DFT results

TaCuGe in No. 62, (001) surface plane, 11.1 Å slab by HSE06 (remark: doubtful: it includes the strain energy of another functional's geometry) -> γ_surf 2.1 J/m2
Cd2SPo in No. 122, (110) surface plane, 8.9 Å slab by HSE06 -> γ_surf 0.2 J/m2
Hf3Zr2N4 in No. 12, (110) surface plane, 6.0 Å slab by SevenNet-l3i5 (machine-learned potential) -> γ_surf 1.9 J/m2
Ca2HfPbO6 in No. 14, (010) surface plane, 8.7 Å slab by MACE-MPA-0 (machine-learned potential) -> γ_surf 1.1 J/m2